formula  symmetry  method  incompressibility [GPa]
Ti5S4  I4/m  DFT (PBEsol)  105